Task: estimate the GGA-PBEsol result for the V$_{3}$B$_{3}$C (001) surface (space group Cmcm, no. 63) (5.9 Å film).
Answer: density of states within about 0.2 eV of the Fermi energy 0.566 states/eV per atom

Q: What does r2SCAN+SOC give for the LuPb$_{2}$ (110) surface (space group I4/mmm, no. 139) (10.9 Å film)?
A: The density of states within about 0.2 eV of the Fermi energy is 0.876 states/eV per atom.

Task: estimate the r²SCAN result for the alpha-CV$_{2}$ (001) surface (5.0 Å film).
Answer: density of states within about 0.2 eV of the Fermi energy 0.615 states/eV per atom

Task: estimate the LDA result for the (001) surface of CoAl (space group P213) (6.8 Å film).
Answer: density of states within about 0.2 eV of the Fermi energy 1.070 states/eV per atom, spin polarization around the Fermi energy -50.01 % and maximum local spin moment 0.782 μ_B

Q: What does HSE give for the Y$_{2}$SbTe (110) surface (space group P4/mmm, no. 123) (12.2 Å film) (remark: doubtful)?
A: The density of states within about 0.2 eV of the Fermi energy is 0.279 states/eV per atom.

Q: What does HSE give for the Sc$_{3}$Zn$_{4}$Si$_{2}$ (10$\bar{1}$0) surface (space group P$\bar{6}$2m, no. 189) (16.7 Å film)?
A: The density of states within about 0.2 eV of the Fermi energy is 0.271 states/eV per atom.

Task: estimate the GGA-PBEsol result for a (10-10) film of MgPd$_{3}$Cu$_{2}$ (about 7 Å thick ({211} on the underlying cubic axes), with Ag for the outermost Cu).
Answer: density of states within about 0.2 eV of the Fermi energy 0.302 states/eV per atom

Q: What does r²SCAN give for the CaLa$_{2}$Zn (001) surface (space group Immm, no. 71) (12.3 Å film)?
A: The density of states within about 0.2 eV of the Fermi energy is 1.282 states/eV per atom.